DFT results

Formula, System, Functional, Remark, Result
amorphous InGaZnO4, "O atom (of a hydroxyl; neighbours Ga at 1.94 Å (which has 5 O), Zn at 2.25 Å (5 O), In at 2.39 Å (5 O); H at 0.969 Å; 0.97 Å from the defect) at an O vacancy holding two H (charge +2; as one H on metal and a hydroxyl; the missing O was bonded to 3 In and 1 Zn; nearest metals In at 2.0 Å, In at 2.3 Å, In at 2.4 Å, Zn at 2.4 Å and Zn at 3.0 Å)", LAK ΔSCF on r2SCAN geometries, "a learned potential made the glass; without the cell's charged background, about 0.2 eV higher per unit of positive charge", O 1s core-level binding energy shift relative to the O average in the defect-free film 2.05 eV
OH-terminated amorphous SiO2 (4.1 OH nm⁻²), "adsorbed product of the step O-H* + (O)2Si(SiCl3)Cl* → (O)3Si(SiCl3)* + HCl (earlier: Si2Cl6 binds at O-H and loses Cl as HCl, then the grafted group loses Cl as HCl to another O-H; SiCl3 = trichlorosilyl), coverage 0.69 per nm²", r2SCAN on r2SCAN+rVV10 geometries, "one small patch, and a learned potential made the glass; the surface is metastable, as it has a lower form; the product may have lower forms", adsorbate-induced VL shift vs. the surface before adsorption 0.16 eV